Simulation summary

RbLuTe2 [P63/mmc] / PBEsol / calculated band gap E_g: 1.2 eV
Cd3BeSSe3 [P3m1] / HLE17 / hole effective mass (harmonic mean over directions): 0.464 m_0
silver aluminum disulfide [P3m1], uniaxial strain ε = +1% along [11-20] / WC / calculated minimum direct energy gap: 1.763 eV; vs experimental value: unstrained AgAlS2 (chalcopyrite, I-42d): band gap 3.13 eV
C12H12S4 [P21/c], at a pressure of 8 GPa / optB88-vdW / hole effective mass (harmonic mean over directions): 0.569 m_0
Na3SbO4 [I-43m] / r2SCAN / ΔE_f: -1.7 eV atom⁻¹; vs experimental value: Na3SbO4 (phase not stated): formation enthalpy -352 kcal/mol (298 K)
zirconium triselenide [P21/m], +1.5% [010]/[100] shear strain / HSE06+D3 / mean distance to the closest neighbouring atom: 2.529 Å / d_min(Zr–first shell): 2.723 Å / longest Zr–neighbour distance in the first coordination sphere: 2.870 Å
AuInS2 [P42/m] / PBEsol (remark: doubtful: it relaxed to a cell whose proportions differ from the given one's by over 8%) / ΔE_f: -0.3 eV atom⁻¹
tin monocarbide [P-6m2] / WC (remark: doubtful: it includes the strain energy of another functional's geometry) / ΔE_f: 1.6 eV atom⁻¹